Simulation summary

Si(111) terminated with one F per outermost Si atom, etch step (*Si)SiF3 + *Si-F → *Si + *Si + SiF4(g) (SiF4 leaving, with a neighbour's F; once the site has reacted with 2 F2), 1.15 nm² cell by transition-state theory on RPBE//r2SCAN+rVV10 (remark: r2SCAN+rVV10 missed its lab check on barriers; an adsorbed atom starts beneath the surface) => lg(k/s⁻¹) for passage over the barrier at 25 °C -1.6, lg(k/s⁻¹) for passage over the barrier at 250 °C 4.8, lg(k/s⁻¹) for passage over the barrier at 600 °C 8.3
2×1-reconstructed Si(001), otherwise H-terminated, reaction SiH2Cl2(g) → SiHCl2* + H* (dissociative adsorption; SiHCl2 goes to the Ge atom and H to the Si atom) at the two atoms of one dimer (bare Si and bare Ge), 2.36 nm² cell by transition-state theory on rev-vdW-DF2//r2SCAN+rVV10 (remark: r2SCAN+rVV10 missed its lab check on barriers) => base-10 logarithm of the rate constant (s⁻¹) at 800 °C, with the adsorbed state as the initial state 10.9, base-10 logarithm of the rate constant (s⁻¹) at 1000 °C, with the adsorbed state as the initial state 11.1
α-quartz SiO2(0001) with 9.7 geminal silanols per nm², etch step (*O)2SiF2 + H2O(g) + H2O(g) → (*O)SiF2(OH) + *OH + H2O(g) (H2O breaking the Si-O back bond, with a second H2O as the proton's relay), 1.44 nm² cell by transition-state theory on HSE06-D3(BJ)//r2SCAN+rVV10 with a ωB97M-V cluster correction (remark: r2SCAN+rVV10 missed its lab check on barriers) => log10 of the forward rate constant (s⁻¹) at 25 °C, starting from the adsorbed reactant -14.9, log10 of the forward rate constant (s⁻¹) at 250 °C, starting from the adsorbed reactant -4.4, log10 of the forward rate constant (s⁻¹) at 600 °C, starting from the adsorbed reactant 1.1